compound & case & method & remark & result \\
\hline
a free-standing (001) film of 8 cation layers cut from polar orthorhombic (Pca21) Hf0.5Zr0.5O2 & polar axis c, Hf and Zr in alternate planes, in-plane lattice relaxed, with areas as cut, bare, faces named by its polarization as cut & LDA on r²SCAN+rVV10 geometries & not checked against measurements; the film left that phase as it relaxed, and what it became depends on the search & slab energy in excess of the bulk crystal divided by the total area of both surfaces 1.565 J m-2; E − E(bulk monoclinic P21/c) 366.7 meV per cation \\
unsupported (0001)-oriented slab of 4 cation layers from the P-3m1 hexagonal polymorph of La$_2$O$_3$ & indexed on a 3.9 × 3.9 × 6.1 Å cell, 2×2 supercell, 1 O per face each replaced by 2 Cl, per 53 Å² cell & PBEsol on r²SCAN+rVV10 geometries & not checked against measurements; the film left that phase as it relaxed, and what it became depends on the search & excess energy normalised to surface area, averaged over both sides, taking the crystal and free HCl and H$_2$O at 0 K as zero 0.032 J m-2; energy relative to the bulk hexagonal (P-3m1) phase and free HCl and H2O at 0 K 13.4 meV per cation; reaction energy relative to the bare film per O replaced by 2 Cl, consuming HCl and releasing H$_2$O (negative if favorable) -2.541 eV; absolute value of the vacuum-level discontinuity across the film 0.00 eV \\
substrate-free ZrO$_2$ film 5 cation layers thick, cut parallel to the (111) plane of the cubic Fm-3m crystal & double-sided H$_2$O adsorption, 2 per side per 45 Å² cell & LDA on r²SCAN+rVV10 geometries & not checked against measurements; the film left that phase as it relaxed, and what it became depends on the search & slab energy in excess of the bulk crystal and free H$_2$O at 0 K, divided by the total area of both surfaces 0.133 J m-2; energy with respect to the bulk monoclinic (P21/c) phase and isolated H$_2$O at 0 K 131.9 meV per cation \\